Simulation summary

BaSr<sub>2</sub>CaSe<sub>4</sub> (space group P2/m), at 600 K by r2SCAN+rVV10 -> median free path (heat carriers) 16 nm, median speed (heat carriers) 2.1 km/s, median lifetime (heat carriers) 7.6 ps